Pd2Au8InSn [P-1] by GGA-PBEsol → density of states within about 0.4 eV of the Fermi level 0.320 states/eV per atom, shear modulus (Hill average) 26.43 GPa, Young's modulus (Hill average) 75.03 GPa, highest zone-centre vibration of the computed cell 154.2 cm⁻¹, energy of mixing from PdAu4In and PdAu4Sn in the C2/m structure -1.014 meV/atom, Poisson's ratio (Hill average) 0.419
InZnLuY [I-4m2, No. 119] by LDA (VWN) → density of states within about 0.4 eV of the Fermi level 0.670 states/eV per atom
ordered NbSi0.75Ge0.25S [I-42m, No. 121], in the unit cell of Nb4Si3GeSe4 by r²SCAN+D3(BJ) → density of states within about 0.4 eV of the Fermi level 0.383 states/eV per atom
HfNbO4 [I41md] by PBEsol+SOC → density of states within about 0.4 eV of the Fermi level 0.512 states/eV per atom
tin monophosphide [Cm, No. 8] by vdW-DF3-opt1 → density of states within about 0.4 eV of the Fermi level 0.128 states/eV per atom
AlFeO4 [P21/c, No. 14] by HSE12s (remark: not the ground state) → density of states within about 0.4 eV of the Fermi level 0.070 states/eV per atom, spin polarisation near the Fermi level -0.21 %, largest spin moment on one atom 3.118 μB
Zn [Fm-3m] by r²SCAN-L → density of states within about 0.4 eV of the Fermi level 0.316 states/eV per atom
ordered Ba0.5Sr0.5Mg2Ag3 [P6/mmm, No. 191], under biaxial strain of +4.5% in the (10-10) plane by HSE → density of states within about 0.4 eV of the Fermi level 0.408 states/eV per atom
La3PSe2 [C2/m, No. 12] by r²SCAN+D4 → density of states within about 0.4 eV of the Fermi level 0.463 states/eV per atom
ordered Sn0.375Ge0.625 [I-42m, No. 121] by r²SCAN → density of states within about 0.4 eV of the Fermi level 0.426 states/eV per atom, highest zone-centre vibration of the computed cell 180.8 cm⁻¹
Co3RhFe2Ga2 [Fmmm] by GGA-PBEsol → density of states within about 0.4 eV of the Fermi level 0.639 states/eV per atom, spin polarisation near the Fermi level -23.64 %, shear modulus (Hill average) 76.39 GPa, Young's modulus (Hill average) 204.1 GPa, highest zone-centre vibration of the computed cell 309.4 cm⁻¹, largest spin moment on one atom 2.857 μB
ZrAl2N2 [C2/m, No. 12] by r²SCAN+D3(BJ) → density of states within about 0.4 eV of the Fermi level 0.239 states/eV per atom
B1 scandium monosulfide by DFT-LDA → density of states within about 0.4 eV of the Fermi level 0.488 states/eV per atom
CoYGe [P4/nmm, No. 129] by HSE → density of states within about 0.4 eV of the Fermi level 0.306 states/eV per atom, highest zone-centre vibration of the computed cell 265.9 cm⁻¹
Ir5Fe [Cmmm, No. 65] by HSE → density of states within about 0.4 eV of the Fermi level 0.621 states/eV per atom, largest spin moment on one atom 3.667 μB
CdAg2Se4 [I41/a, No. 88], at p = 4 GPa by GGA-PBEsol (remark: doubtful: the cell's symmetry or starting geometry may have kept it from a lower structure) → density of states within about 0.4 eV of the Fermi level 0.375 states/eV per atom
MgCdSc8Zr2 [I4/mmm], +1.6% biaxial strain in the (110) plane by HSE → density of states within about 0.4 eV of the Fermi level 1.052 states/eV per atom, energy relative to the unstrained cell 5.178 meV/atom, mean in-plane stress, positive in tension 2.108 GPa
ordered Sr2.5Ca0.5Ag2Zn [C2/m, No. 12], at p = 4 GPa by GGA-PBEsol → density of states within about 0.4 eV of the Fermi level 0.694 states/eV per atom
BiTl [P4/mmm, No. 123] by r²SCAN-L → density of states within about 0.4 eV of the Fermi level 0.524 states/eV per atom
Mg9InSn2 [P4/mmm], on the lattice of Mg9InGa2 by GGA-PBEsol → density of states within about 0.4 eV of the Fermi level 0.371 states/eV per atom
LiZrSe2 [P-3m1] by GGA-PBEsol → density of states within about 0.4 eV of the Fermi level 0.385 states/eV per atom
PdCd2Au [Fmmm] by AM05 → density of states within about 0.4 eV of the Fermi level 0.346 states/eV per atom
triiron tetraselenide [Fd-3m, No. 227] by GGA-PBEsol (remark: not the ground state) → density of states within about 0.4 eV of the Fermi level 1.245 states/eV per atom, spin polarisation near the Fermi level -58.41 %, largest spin moment on one atom 1.425 μB [experimental value: Fe3Se4 (monoclinic, pseudo NiAs type, C2/m): ordered moment 2.27 μB (powder, for Fe, 4.2 K, Fe(2) site, 4(i), neutron diffraction)]
WMg3As3 [Cmcm, No. 63] by GGA-PBEsol → density of states within about 0.4 eV of the Fermi level 0.408 states/eV per atom